- Ta₄GeC₃ [P-43m], neutral Ta vacancy, 64-atom host supercell: PBEsol N(E) within ~0.4 eV of EF 0.437 states/eV per atom
- molybdenum gallium arsenide MoGaAs [Fmm2], biaxially strained by +0.8% in the (110) plane: PBE N(E) within ~0.4 eV of EF 0.277 states/eV per atom
- RuNiAl2 [P4/mmm], Ir substituting for Ru, 1 in 8: PBEsol N(E) within ~0.4 eV of EF 0.344 states/eV per atom
- copper zinc oxide CuZnO₂ [P3m1], Y-on-Cu substitution, 25% Y doping: PBE (remark: doubtful) N(E) within ~0.4 eV of EF 0.503 states/eV per atom
- zirconium niobium nitride ZrNbN₂ [P-6m2]: LDA N(E) within ~0.4 eV of EF 0.380 states/eV per atom
- hafnium tantalum carbide HfTaC₂ [R-3m], W-on-Ta substitution, 25% W doping: PBE N(E) within ~0.4 eV of EF 0.289 states/eV per atom
- Al-Co compound Al₃Co [Pm-3m]: PBEsol N(E) within ~0.4 eV of EF 0.400 states/eV per atom, modulus of rigidity (Hill average) 67.87 GPa, polycrystalline Young's modulus (Hill) 174.5 GPa, enthalpy of mixing ΔH_mix with respect to pure Fm-3m aluminum and Fm-3m cobalt -216.6 meV atom⁻¹, polycrystalline Poisson's ratio ν (Hill average) 0.286, polycrystalline P-wave velocity 7.215 km/s
- La-Pd-Ga compound LaPd₂Ga₃ [P6/mmm], neutral Ga vacancy, 36-atom host supercell: r2SCAN N(E) within ~0.4 eV of EF 0.422 states/eV per atom
- Na-Ga compound NaGa₄ [I4/mmm]: PBEsol N(E) within ~0.4 eV of EF 0.235 states/eV per atom
- strontium gallium aluminum silicide SrGaAl₂Si [P-3m1]: r2SCAN N(E) within ~0.4 eV of EF 0.295 states/eV per atom
- trigonal PtBi₂ [P31m], neutral Bi vacancy (site 1 of 3), 27-atom host supercell: PBE N(E) within ~0.4 eV of EF 0.445 states/eV per atom
- Ge₂SbGaTe₅ [P3m1]: LDA N(E) within ~0.4 eV of EF 0.351 states/eV per atom
- ScGeSbTe₄ [R3m], Hg-on-Sb substitution, 1 out of 4: RPBE N(E) within ~0.4 eV of EF 0.150 states/eV per atom
- Ni-Cu compound NiCu₂ [I4/mmm], neutral Ni on the Cu site, 27-atom host supercell: r2SCAN N(E) within ~0.4 eV of EF 0.741 states/eV per atom
- Cs₄PBr [R-3m], neutral P vacancy, 24-atom host supercell: LDA N(E) within ~0.4 eV of EF 0.361 states/eV per atom
- YPd₃N₂I₂ [Cc]: r2SCAN+rVV10 N(E) within ~0.4 eV of EF 0.355 states/eV per atom